Computed values

α-cristobalite SiO2(101) with 4.9 single silanols per nm², reaction O-InCl2* + Sb(SiMe3)3 → O-InCl(Sb(SiMe3)2)* + SiMe3Cl (ligand swap with a co-reactant; following O-H* + InCl3 → O-InCl2* + HCl; the grafted In is bonded to one O and one OH of the surface), 1.63 nm² cell by r2SCAN+rVV10 -> zero-point energy correction to the activation energy from the adsorbed state -0.02 eV, zero-point energy correction to the transition-state energy relative to the separated reactants -0.02 eV, ZPE shift of the initial-state adsorption energy (before reaction) 0.00 eV, ZPE correction to the reaction energy, separated reactants → separated products 0.01 eV